Computed values

At the PBE0-D3(BJ)//ωB97X-D3(BJ) level, the gas-phase ion-pair formation e⁻ + Hdmap → (CH3)2NCH2C(CH3)OH⁺ (rearranged) + H⁻ + e⁻ (parent molecule: 1-dimethylamino-2-propanol) (remark: not checked against measurements) shows a thermochemical threshold energy at 0 K of 8.08 eV.
According to B2GP-PLYP-D3(BJ)//ωB97X-D3(BJ), the gas-phase dissociative electron attachment e⁻ + CoCp(CO)2 → Co(CO)2 + Cp⁻ (remark: not checked against measurements; spin-contaminated) has a thermochemical threshold energy at 0 K of 1.99 eV.
According to B2GP-PLYP-D3(BJ)//ωB97X-D3(BJ), the gas-phase dissociative ionization e⁻ + ZnEt2(NMe3) → ZnEt2⁺ + NMe3 + 2 e⁻ (remark: not checked against measurements) has a thermochemical threshold energy at 0 K of 8.55 eV.
According to CCSD(T)//ωB97X-D3(BJ), the gas-phase dissociative ionization e⁻ + BH(OiPr) → BH⁺ + OiPr + 2 e⁻ (remark: not checked against measurements) has a thermochemical threshold energy at 0 K of 14.86 eV.
At the r2SCAN-D4//ωB97X-D3(BJ) level, the gas-phase dissociative ionization e⁻ + Sn(allyl)2 → Sn(allyl) + allyl⁺ + 2 e⁻ (remark: not checked against measurements) shows a thermochemical threshold energy at 0 K of 9.87 eV.
According to PBE0-D3(BJ)//ωB97X-D3(BJ), the dissociative attachment process e + CCl2Br → Br + CCl2⁻ in the gas phase (remark: not checked against measurements) has a thermochemical threshold energy at 0 K of 0.78 eV.
According to ωB97M-V//ωB97X-D3(BJ), the electron-induced cleavage of a free Mo(CO)(PH3) molecule into neutral Mo(PH3), the CO⁺ fragment ion and 2 outgoing electrons (remark: not checked against measurements; a ground state's spin is unsure; a species has a lower, rearranged form; the neutral has a lower form) has a thermochemical threshold energy at 0 K of 15.39 eV.
At the ωB97M-V//ωB97X-D3(BJ) level, the Br⁻ + PtOBr⁺ ion-pair channel of gas-phase PtOBr2 under electron impact (remark: not checked against measurements; a ground state's spin is unsure) shows a thermochemical threshold energy at 0 K of 8.60 eV.
According to B2GP-PLYP-D3(BJ)//ωB97X-D3(BJ), the gas-phase dissociative electron attachment e⁻ + Ni(CO)2(py) → Ni(CO)(py)⁻ + CO (py: pyridine) (remark: not checked against measurements; the double hybrid and the other functionals disagree; spin-contaminated; an electronic state is unsure) has a thermochemical threshold energy at 0 K of 3.03 eV.
At the ωB97M-V//ωB97X-D3(BJ) level, non-resonant production of the Be⁺/Br⁻ ion pair by electron impact on gaseous BeBr (remark: not checked against measurements) shows a thermochemical threshold energy at 0 K of 8.82 eV.
According to PBE0-D3(BJ)//ωB97X-D3(BJ), the O⁻ + InI⁺ ion-pair channel of gas-phase InOI under electron impact (remark: not checked against measurements) has a thermochemical threshold energy at 0 K of 9.55 eV.
According to B2GP-PLYP-D3(BJ)//ωB97X-D3(BJ), the gas-phase ion-pair formation e⁻ + SiPhF2 → SiPhF⁺ + F⁻ + e⁻ (remark: not checked against measurements) has a thermochemical threshold energy at 0 K of 9.96 eV.
According to PBE0-D3(BJ)//ωB97X-D3(BJ), the ion-pair process e⁻ + Sb(CF3)2 → [Sb(CF3)]⁻ + [CF3]⁺ + e⁻ (gas phase) (remark: not checked against measurements) has a thermochemical threshold energy at 0 K of 9.38 eV.
According to ωB97M-V//ωB97X-D3(BJ), the gas-phase dissociative electron attachment e⁻ + Ni(O)H → NiH + O⁻ (remark: not checked against measurements; a ground state's spin is unsure) has a thermochemical threshold energy at 0 K of 1.38 eV.
According to CCSD(T)//ωB97X-D3(BJ), the gas-phase dissociative electron attachment e⁻ + SiOF → SiF⁻ + O (remark: not checked against measurements) has a thermochemical threshold energy at 0 K of 4.79 eV.
According to CCSD(T)//ωB97X-D3(BJ), the gas-phase dissociative electron attachment e⁻ + SiH3(NHtBu) → SiH2(NHtBu) + H⁻ (remark: not checked against measurements) has a thermochemical threshold energy at 0 K of 3.11 eV.
According to CCSD(T)//ωB97X-D3(BJ), the gas-phase dissociative ionization e⁻ + TaMeCl → TaCl⁺ + CH3 + 2 e⁻ (remark: not checked against measurements; a ground state's spin is unsure) has a thermochemical threshold energy at 0 K of 10.43 eV.
According to ωB97M-V//ωB97X-D3(BJ), the electron-induced cleavage of a free MnCl(CO) molecule into neutral MnCl, the CO⁺ fragment ion and 2 outgoing electrons (remark: not checked against measurements; unsure, as CCSD(T) disagrees) has a thermochemical threshold energy at 0 K of 14.81 eV.
At the PBE0-D3(BJ)//ωB97X-D3(BJ) level, the gas-phase electron-impact dissociative ionization e + TeH(NCO) → TeH⁺ + NCO + 2e (remark: not checked against measurements) shows a thermochemical threshold energy at 0 K of 11.48 eV.
At the CCSD(T)//ωB97X-D3(BJ) level, the CoF⁻ + CO channel of dissociative attachment to CoF(CO) in the gas phase (remark: not checked against measurements) shows a thermochemical threshold energy at 0 K of 0.47 eV.
According to ωB97M-V//ωB97X-D3(BJ), the gas-phase dissociative electron attachment e⁻ + TaCl4(NHtBu) → TaCl4⁻ + NHtBu (remark: not checked against measurements; a ground state's spin is unsure) has a thermochemical threshold energy at 0 K of 1.46 eV.
According to B2GP-PLYP-D3(BJ)//ωB97X-D3(BJ), the gas-phase dissociative ionization e⁻ + Al(MeCp) → Al + MeCp⁺ + 2 e⁻ (remark: not checked against measurements; a ground state's spin is unsure) has a thermochemical threshold energy at 0 K of 11.80 eV.
At the B2GP-PLYP-D3(BJ)//ωB97X-D3(BJ) level, the gas-phase electron-impact dissociative ionization e + Mo(C2H4)(CO) → Mo(C2H4)⁺ + CO + 2e (remark: not checked against measurements; a ground state's spin is unsure) shows a thermochemical threshold energy at 0 K of 7.63 eV.
According to r2SCAN-D4//ωB97X-D3(BJ), the gas-phase dissociative electron attachment e⁻ + HCOOMe → CH2OCHO + H⁻ (parent molecule: methyl formate) (remark: not checked against measurements) has a thermochemical threshold energy at 0 K of 3.30 eV.